Simulation summary

Ba2CoB2O6 (space group R-3m), +3.6% biaxial strain parallel to (0001) by mBEEF -> spin polarization near EF -100 %, maximum local spin moment 2.663 μ_B
V2Sn3S6Se4 (space group P3m1), [11-20] axis strained uniaxially by +3% by r2SCAN+D3(BJ) -> spin polarization near EF 63.80 %, maximum local spin moment 1.373 μ_B, elastic strain energy 0.469 meV/atom, longitudinal stress in uniaxial tension (+) or compression (−) 2.039 GPa
HgRhF6 (space group R-3) by LDA (remark: doubtful: the smearing may have much effect on the result) -> spin polarization near EF -80.40 %, maximum local spin moment 0.545 μ_B
Cs2KTiF6 (space group Fm-3m), -2.25% biaxial strain parallel to (111) by r²SCAN -> spin polarization near EF 100 %, maximum local spin moment 0.901 μ_B, average in-plane stress (σxx + σyy)/2 (tensile > 0) -1.302 GPa
RhAgP2O8 (space group C2/m), +1% biaxial strain parallel to (001) by r²SCAN -> spin polarization near EF -21.86 %, maximum local spin moment 0.439 μ_B, elastic strain energy 1.112 meV/atom, average in-plane stress (σxx + σyy)/2 (tensile > 0) 1.799 GPa
L12 Mn3Ge (space group Pm-3m), -0.8% biaxial strain in the (111) plane by r²SCAN (remark: doubtful) -> spin polarization near EF -44.53 %
V4O9 (space group Pnma) by r²SCAN -> spin polarization near EF 91.95 %, maximum local spin moment 0.995 μ_B
GaCoF6 (space group R-3), [0001] axis strained by +1.5%, remaining dimensions unchanged by v2-sregTM -> spin polarization near EF -99.99 %, maximum local spin moment 3.194 μ_B
PbSrCrSnO6 (space group F-43m) by GAM -> spin polarization near EF 100 %, maximum local spin moment 2.286 μ_B
CaCuF6 (space group R-3) by GAM -> spin polarization near EF 99.67 %, maximum local spin moment 0.455 μ_B
BaV3O8 (space group C2/m) by BEEF-vdW -> spin polarization near EF 90.87 %, maximum local spin moment 0.862 μ_B
MnFe8Pt2Pd (space group Amm2), +4.5% [001]/[010] shear strain by r²SCAN (remark: not the ground state) -> spin polarization near EF -58.66 %, maximum local spin moment 3.857 μ_B, elastic strain energy -7.063 meV/atom, shear stress 0.771 GPa
Mn3WO8 (space group P2) by r2SCAN-L (remark: not the ground state) -> spin polarization near EF 92.95 %, maximum local spin moment 3.519 μ_B
Co2Ga2Se5 (space group P-3m1), under 3 GPa pressure by r2SCAN+rVV10 -> spin polarization near EF 99.37 %, maximum local spin moment 1.148 μ_B
Cs3RbIr2Cl2Br10 (space group Pmm2), under 4 GPa pressure by BEEF-vdW (remark: doubtful: the smearing may have much effect on the result) -> spin polarization near EF -31.12 %, maximum local spin moment 0.545 μ_B
MnFe6Ge (space group P-6m2), [11-20] axis strained uniaxially by +3.6% by HSE06 -> spin polarization near EF -32.07 %, maximum local spin moment 3.760 μ_B